Calculated properties

LAK on r2SCAN geometries run on amorphous In-Ga-Zn oxide (In:Ga:Zn = 4:1:1), O atom (bonded to 1 In, 2 Ga and 1 Zn at 1.88 to 2.27 Å), defect-free, quenched sample 7 (remark: such values missed their lab check; a learned potential made the glass) finished: quadrupole coupling C_Q of ¹⁷O = -3.00 MHz
HSE06 on r2SCAN geometries run on a-InGaO (In:Ga = 1:5), O atom (bonded to 3 Ga; 2.89 Å from the defect) at an O vacancy (charge 0; the missing O was bonded to 1 In and 2 Ga; nearest metals Ga at 1.3 Å, Ga at 1.8 Å, In at 2.4 Å, Ga at 3.3 Å and Ga at 3.6 Å) (remark: such values missed their lab check; a learned potential made the glass) finished: quadrupole coupling C_Q of ¹⁷O = 4.52 MHz
r2SCAN+rVV10 run on otherwise bare Ge(001)-(2×1), reaction SiH2Cl* → SiHCl* + H* (decomposition of an adsorbed fragment; the group's H moves to a surface Ge atom that is bonded to its site, and its Si atom bonds to a surface Ge atom that is bonded to its site) at neighbouring atoms of two dimers in one row (Ge-SiH2Cl and Ge-Cl), 2.56 nm² supercell (remark: the reference surface relaxed to a lower form) finished: zero-point correction to the activation barrier = -0.07 eV
rev-vdW-DF2 run on reaction Ru(tmm)(CO)3* + O* → Ru(CO)3* + CH2C(CH2)CH2O* on Ru(10-11), tmm: trimethylenemethane (remark: this method puts whole depositions too far uphill; a ligand is bound by another atom than usual) finished: reaction energy (each species adsorbed separately) = 0.47 eV
r2SCAN+rVV10 run on NH₂/NH-terminated β-Si₃N₄(0001) (6.0 NH₂ nm⁻², 6.0 NH nm⁻²), band of the bend of NH bonded to two Si (the highest in wavenumber of 3 such; one mode per cell) at the reacting site before the step N-HfCl3* + NH3 → N-HfCl2(NH2)* + HCl (earlier: HfCl4 binds at N-H and loses Cl as HCl), 1.5 nm² surface cell (remark: not checked against measurements) finished: infrared intensity (per cell, field normal to the surface) = 7.7 km/mol
transition-state theory on RPBE with r2SCAN+rVV10's prefactor run on one In adatom at the triangular-microfaceted B step of the Cu(111) surface (remark: the same calculation in r2SCAN+rVV10 missed its lab check on barriers; the prefactor is assumed, and may be tenfold off) finished: rate per path of descending the step by exchange (25 °C) = 1e+08 s⁻¹, rate per path of descending the step by exchange (100 °C) = 6.4e+08 s⁻¹, rate per path of descending the step by exchange (250 °C) = 5.1e+09 s⁻¹, rate per path of descending the step by exchange (400 °C) = 1.6e+10 s⁻¹
hybrid DFT (HSE06) run on monoclinic hafnium oxide, complex formed by scandium on the hafnium site and hydrogen in an interstitial position, charge -1, spin 1/2, about C1 symmetry, nucleus: Sc with 7 O at 2.10 to 2.23 Å and 1 H at 2.38 Å, part of the defect, 4.14 Å from the atom with the most spin (remark: transition-metal guests' couplings missed their lab check; this charge is never the stable one) finished: isotropic ⁴⁵Sc hyperfine coupling a = -0.41 MHz, axial ⁴⁵Sc hyperfine coupling b (A∥ = a + 2b) = -0.64 MHz
DFT (r2SCAN) run on tetragonal AlN₂Ti (space group #141), sulfur interstitial migration, at the highest saddle of 3D diffusion from the kick-out minimum (S in the N site), S with 2 N, 1 Al and 1 Ti nearest neighbours, displaced Al host atoms finished: shortest S-N distance = 1.67 Å, shortest S-Al distance = 2.02 Å, shortest S-Ti distance = 2.04 Å, distance of S from the nearest ideal N site (an occupied one) = 1.30 Å, distance of S from the nearest vacated Al site = 1.3 Å, length of S's hop = 2.20 Å